Calculated properties

Calculations on the band of the wag of SiH2 bonded to C and Si (mixed with the Si-C stretch of CH3 bonded to Si; rock of CH3 bonded to Si; one mode per cell) at the reacting site after the step SiH3CH3(g) → SiH2CH3* + H* (at the two atoms of one dimer (bare Si and bare Si)) on clean Si0.5Ge0.5(001)(2×1) (in-plane cell area of 2.5 nm²) with rev-vdW-DF2 (remark: the product may have lower forms) yield a harmonic wavenumber of 649 cm⁻¹.
With RPBE//r2SCAN+rVV10, we obtain for the reaction BH2* + H* → BH* + H2(g) (elimination from an adsorbed fragment; the group's H leaves with the other site's H) at neighbouring atoms of two dimers in one row (Si-BH2 and Si-H) on otherwise H-passivated Si(001)-2×1 surface (A = 2.36 nm² per surface cell) (remark: not checked against measurements) a ΔE to the non-interacting products (reaction energy) of 0.80 eV.
Calculations on an isolated neutral La–Pb atom pair (lowest state found, referenced to the free atoms) with scalar-relativistic MP2 (remark: not checked against measurements; lacks spin-orbit coupling, which matters here; less sure, as one determinant describes the pair poorly) yield an interaction potential at an internuclear distance of 2 Å of 6.941 eV.
Calculations on interstitial Ar in ZrSi2 [Cmcm] (most stable site, Ar takes a site of Si and pushes that atom out, Ar next to 2 Zr and 7 Si, host Si displaced off the lattice sites, Ar taken from Ar gas) with r²SCAN (remark: not checked against measurements) yield a heat of solution without zero-point correction of 8.16 eV and a ZPE-corrected solution energy of 8.21 eV.
Calculations on C on O's site next to Zr on Hf's site in monoclinic HfO2 [P21/c] (charge -1, spin 1/2, on the O site with 4 Hf at a mean 2.20 Å, about C1 symmetry, nucleus: C with 3 Hf at 2.15 to 2.27 Å and 1 Zr at 2.18 Å, part of the defect and with the most spin) with HSE06 (remark: this charge is never the stable one) yield a carbon-13 contact hyperfine coupling of 21.1 MHz, an anisotropic ¹³C HFC A_aniso (A∥ = A_iso + 2A_aniso) of 58.7 MHz, a Voronoi spin population of the atom of 0.697 electrons, a l = 0 projected spin population in the atom's PAW sphere of 0.015 electrons and a l = 1 component of the spin population in the atom's PAW sphere of 0.340 electrons.
With PBEsol ΔSCF on r2SCAN+rVV10 geometries, we obtain for an O atom (bonded to C, and to Si of the surface; one of 2 alike) of intact adsorbed CoCp(CO)2 on bare β-Si3N4(0001) (coverage 0.67 per nm²) (remark: its lab check passed, but had no case like this; the surface is metastable, as it has a lower form) a BE(O 1s) relative to E_vac of the surface prior to adsorption (single-line experimental calibration) of 538.00 eV.
Calculations on H2O2* → OOH* + H* on Cp-precovered Ir(111) (1.9 Cp/nm²) (in-plane cell area 1.61 nm²) with rev-vdW-DF2 (remark: this method missed its lab check on clean surfaces' barriers; the layer has a lower arrangement that the search missed; any barrier to entering the layer is left out) yield a TS energy vs. gas-phase reactant of -0.29 eV.
With RPBE//rev-vdW-DF2, we obtain for *RhCl(CO)2 → *Rh(CO)2 + *Cl on Rh(211) predosed with hydrogen to 11.2 atoms nm⁻² (in-plane cell area 1.07 nm²) (remark: the barrier may be too high, as the path starts above the reactants' lowest state; any barrier to entering the layer is left out) a TS energy vs. gas-phase reactant of -1.63 eV.
With r²SCAN, we obtain for an O atom (bonded to 2 Ga and 1 Zn; 2.79 Å from the defect) at an O vacancy (charge 0; the missing O was bonded to 3 Ga and 1 Zn; nearest metals Ga at 1.4 Å, Ga at 1.8 Å, Zn at 2.6 Å, Ga at 2.8 Å and Ga at 3.5 Å) in non-crystalline Ga-Zn oxide of metal composition Ga:Zn = 5:1 (remark: such values missed their lab check; a learned potential made the glass; includes a lasting rearrangement of the glass) a ¹⁷O quadrupole coupling C_Q (eQV_zz/h) of 5.78 MHz and an EFG asymmetry parameter η of 0.39.
With PBEsol ΔSCF on r2SCAN geometries, we obtain for a phosphorus–aluminum defect pair (P_C–Al_Si) in 4H-SiC [P63mc, No. 186] (4H polytype, charge 0, on the C site with 4 Si at 1.89 Å and the Si site with 4 C at 1.88 to 1.89 Å, atom: Al with 3 C at 1.94 Å and 1 P at 2.23 Å, part of the defect) (remark: such values missed their lab check, which had only other elements) an Al 2p binding energy minus that of aluminum substituting for silicon in charge state -1 of 0.48 eV.
With rev-vdW-DF2//r2SCAN+rVV10, we obtain for the reaction MnBr2* → Mn vacancy + MnBr2(g) at a top Mn atom (originally bonded to 5 Cl) on MnCl2(10-14) (1.58 nm² cell) (remark: not checked against measurements) an etch product desorption energy of 2.32 eV.
With rev-vdW-DF2 + harmonic transition-state theory, we obtain for outward diffusion of F at the Co/Si-terminated CoSi2(110) surface (the most weakly bound atom of an adsorbed layer of 9.9 F atoms/nm² (8 per cell), with the others left on the surface, from its most stable site 2.15 to 4.3 Å deep to that up to 2.15 Å deep) (remark: not checked against measurements; the shallow and deep sites lie at nearly one depth; the layer reconstructs the surface, and other reconstructions may be lower; a host atom moved far off its site) a common logarithm of the first-order rate constant (s⁻¹) at 200 °C of 5.0, a common logarithm of the first-order rate constant (s⁻¹) at 300 °C of 6.3 and a common logarithm of the first-order rate constant (s⁻¹) at 400 °C of 7.3.
With HSE06 ΔSCF on r2SCAN geometries, we obtain for an O atom (neighbours Ga at 1.83 Å (which has 4 O), Zn at 1.92 Å (3 O), Zn at 1.92 Å (4 O); 2.86 Å from the defect) at an O vacancy (charge 0; the missing O was bonded to 1 Ga and 2 Zn; nearest metals Ga at 1.5 Å, Zn at 1.6 Å, Zn at 1.7 Å, Zn at 3.5 Å and Zn at 3.6 Å) in non-crystalline Ga-Zn oxide of metal composition Ga:Zn = 1:1 (remark: not checked against measurements; a learned potential made the glass) an EB(O 1s) − ⟨EB(O 1s, defect-free film)⟩ of -0.30 eV.
Calculations on an O atom (bonded to C; one of 2 alike) of intact adsorbed CoCp(CO)2 on amorphous SiO2 after drying, with 1.4 free OH/nm² and exposed, strained Si centers (surface concentration Γ = 0.69 nm⁻²) with r2SCAN ΔSCF on r2SCAN+rVV10 geometries (remark: its lab check passed, but had no case like this; one small patch, and a learned potential made the glass; the surface is metastable, as it has a lower form; at best metastable, as a reacted form is lower) yield a BE(O 1s) relative to E_vac of the surface prior to adsorption (single-line experimental calibration) of 540.12 eV, an O 1s chemical shift referenced to the substrate's own O 1s line of 1.95 eV, an initial-state contribution to the substrate-referenced oxygen 1s binding-energy shift of 2.56 eV and a final-state (screening) contribution to the O 1s binding energy shift from the substrate line of -0.61 eV.
With HSE06, we obtain for As on O's site in bixbyite In2O3 [Ia-3] (charge +2, spin 1/2, about C1 symmetry, nucleus: In with 4 O at 2.06 to 2.17 Å and 1 As at 2.43 Å, 2.43 Å from the atom with the most spin) (remark: this charge is never the stable one; the isotropic part lacks core polarization) a ¹¹⁵In HFC tensor principal value closest to zero of -102 MHz, an indium-115 hyperfine tensor eigenvalue with the second-largest absolute value of -110 MHz and a principal ¹¹⁵In hyperfine coupling constant of largest magnitude of -117 MHz.
With BEEF-vdW on rescaled rev-vdW-DF2 geometries, we obtain for Ta-for-Si substitution at one site 5.1 Å below the Si-terminated C49-TiSi2(021) surface (a<c<b cell choice) (remark: the same calculation in rev-vdW-DF2 missed its lab check on pure metals; the real surface would probably be partly covered by its own adatoms) a formation energy of substitutional Ta on the Si site (referenced to the elemental solids) of 2.23 eV.
With rev-vdW-DF2, we obtain for atomic S on the ferromagnetic Ni(100) surface (1.8 S atoms/nm², most stable site) a lowest of the three vibrational frequencies of S (host atoms fixed) of 239 cm⁻¹, a middle of the three vibrational frequencies of S (host atoms fixed) of 247 cm⁻¹ and a largest of the three sulfur vibration frequencies in the rigid-lattice approximation of 283 cm⁻¹.
Calculations on a Zn atom (bonded to 4 O at 1.90 to 2.12 Å) in amorphous 3:2:1 indium-gallium-zinc oxide (defect-free, melt-quenched sample 4) with HSE06 on r2SCAN geometries (remark: such values missed their lab check; a learned potential made the glass) yield a C_Q(⁶⁷Zn) of 26.8 MHz.
With PBE0-D3(BJ)/SMD//B3LYP-D4, we obtain for the aqueous cleavage of the B-O bond of B(OH)F-OSi(OH)3 (a cluster model of borosilicate glass) by H2PO4⁻ (3 further explicit waters, etchant at 1 mol/L, associative path) (remark: this method missed its lab check; no saddle was found, so a constrained structure stands in for it) a ΔG of TS1 for B-O bond formation at 25 °C with respect to the separate reactants of 7.5 kJ mol⁻¹.
Calculations on Cr impurity at the bcc-Mo Σ13(431)[-111] STGB (one impurity atom per 1.01 nm²) with r²SCAN (remark: this method missed its lab check) yield a lowest segregation energy, referenced to a substitutional site in bulk Mo (negative values favour segregation) of -0.49 eV.
Calculations on an N atom (in C8H24N4Ta; bonded to 2 C and Ta; N-C 1.45 Å, N-Ta 1.95 Å) of the adsorbed product of the step Ge-H* + Ta(NMe2)5 → Ge-Ta(NMe2)4* + HNMe2 on Ge(100)-(2×1) with the dangling bond of every dimer atom saturated by one H (surface concentration Γ = 0.78 nm⁻²) with r2SCAN on r2SCAN+rVV10 geometries (remark: the product may have lower forms) yield a Bader atomic charge q(N) in the electronic ground state of -1.25 e.
Calculations on gaseous InH(OMe) (name: hydrido(methoxo)indium) with G0W0@ωB97X-D3(BJ)//ωB97X-D3(BJ) (remark: not checked against measurements) yield a negative of the energy of occupied level 1 relative to vacuum, counted from the highest, degenerate levels grouped of 8.0 eV, a negative of the energy of occupied level 2 relative to vacuum, counted from the highest, degenerate levels grouped of 9.9 eV, a negative of the energy of occupied level 3 relative to vacuum, counted from the highest, degenerate levels grouped of 10.6 eV, a negative of the energy of occupied level 4 relative to vacuum, counted from the highest, degenerate levels grouped of 11.9 eV, a negative of the energy of occupied level 5 relative to vacuum, counted from the highest, degenerate levels grouped of 12.7 eV and a negative of the energy of occupied level 6 relative to vacuum, counted from the highest, degenerate levels grouped of 14.5 eV.
Calculations on gaseous RuH(CO) (name: carbonylhydridoruthenium) with G0W0@ωB97X-D3(BJ)//ωB97X-D3(BJ) (remark: not checked against measurements) yield a negative of the energy of occupied level 7 relative to vacuum, counted from the highest, degenerate levels grouped of 11.3 eV, a negative of the energy of occupied level 8 relative to vacuum, counted from the highest, degenerate levels grouped of 14.9 eV, a negative of the energy of occupied level 9 relative to vacuum, counted from the highest, degenerate levels grouped of 14.9 eV, a negative of the energy of occupied level 10 relative to vacuum, counted from the highest, degenerate levels grouped of 18.1 eV and a negative of the energy of occupied level 11 relative to vacuum, counted from the highest, degenerate levels grouped of 33.5 eV.
With rev-vdW-DF2, we obtain for the fragmentation of adsorbed SiI2CH3 into CH3 and SiI2 adspecies on Si-terminated Mo5Si3(110) (remark: this method missed its lab check) a barrier height from the adsorbed reactant to the transition state of 1.23 eV.